Calculated properties

Mg_2 on H-terminated Si(100)-(2×1), one H per dimer atom, lowest form found, unreacted with the surface; rev-vdW-DF2 (remark: the same calculation in r2SCAN+rVV10 missed its lab check); energy per atom relative to the bulk metal 1.03 eV; binding energy per atom against free atoms (positive if bound) 0.35 eV